Simulation summary

With DD-r2SCAN + one-dimensional multiphonon theory with HSE06 coupling, we obtain for a Li dopant on a Hf site (Li$_{Hf}$) in monoclinic HfO$_{2}$ (P2$_{1}$/c) (net spin moment: 3 μB for charge +2, 2 μB for charge +1) (remark: the same atoms are lower as another defect; the spin is unsure; the host also self-traps holes; from an extrapolated curve; such values missed their lab check badly, and real capture can be far faster) a hole capture cross section by direct multiphonon emission at 300 K for the defect in charge state +1 of 6.9e-17 cm².
Calculations on a P dopant on a Si site neighboring a H interstitial defect (P$_{Si}$–H$_{i}$) in 4H-SiC (P6$_{3}$mc) (at the h site of Si, total magnetic moment 1 μ_B for q = +1 and 0 μ_B for q = 0, metastable configuration for q = 0) with HSE06 + one-dimensional multiphonon theory (remark: one charge is never the lowest (negative U); other routes probably dominate; such values missed their lab check badly, and real capture can be far faster) yield a hole capture cross section by direct multiphonon emission at 300 K for the defect in charge state 0 of 8.1e-21 cm², a hole capture cross section by direct multiphonon emission at 150 K for the defect in charge state 0 of 7.6e-21 cm², a hole capture cross section by direct multiphonon emission at 450 K for the defect in charge state 0 of 1.2e-20 cm², a nonradiative hole capture coefficient at 300 K, direct multiphonon emission, for a centre initially in charge state 0 of 7.4e-14 cm³/s and an E$_{a}$(σ$_{p}$) near 300 K, q = 0 before capture of 0.02 eV.
Calculations on Se on Si's site in diamond cubic Si (Fd-3m) (net spin 1 μB at charge +1 and 0 μB at charge 0) with DD-r2SCAN + one-dimensional multiphonon theory with HSE06 coupling (remark: from an extrapolated curve; other routes probably dominate; such values missed their lab check badly, and real capture can be far faster) yield a direct non-radiative multiphonon capture cross-section for electrons at 300 K, defect initially in charge state +1 of 3.7e-18 cm².
With r2SCAN + one-dimensional multiphonon theory with HSE06 coupling, we obtain for Sb on Ga's site in InGaZnO4 (P2/m) (with its cations ordered, net spin 0 μB at charge +2 and 1 μB at charge +1) (remark: one charge is never the lowest (negative U); from an extrapolated curve; near or past the s-wave limit, so it only shows fast capture; such values missed their lab check badly, and real capture can be far faster) a direct non-radiative multiphonon capture cross-section for electrons at 300 K, defect initially in charge state +2 of 6.3e-14 cm².
With HSE06 + one-dimensional multiphonon theory, we obtain for a Ge dopant on a N site (Ge$_{N}$) in wurtzite GaN (total magnetic moment 1 μB for q = +4 and 2 μB for q = +3, metastable configuration at q = +4) (remark: it has rearranged away from the named sites; one charge is never the lowest (negative U); the same atoms are lower as another defect; the spin is unsure; a lower electronic state was found; one vibration describes it poorly; from an extrapolated curve; other routes probably dominate; depends on where the coupling is taken; such values missed their lab check badly, and real capture can be far faster) a direct non-radiative multiphonon capture cross-section for electrons at 300 K, defect initially in charge state +4 of 2.9e-19 cm², a direct non-radiative multiphonon capture cross-section for electrons at 150 K, defect initially in charge state +4 of 1e-19 cm², a direct non-radiative multiphonon capture cross-section for electrons at 450 K, defect initially in charge state +4 of 8.5e-19 cm², a nonradiative electron capture coefficient at 300 K, direct multiphonon emission, for a center initially in charge state +4 of 7.4e-12 cm³/s and an E$_{σ}$ for electron capture near 300 K, initial charge state q = +4 of 0.06 eV.